Calculated properties

| Compound | Space group | Functional | Energy relative to the composition-weighted average of CoPS and CoAsS in their Pmn21 forms [meV per atom] |
|---|---|---|---|
| Co4As3PS4 | Cm | DFT-PBEsol | 7.070 |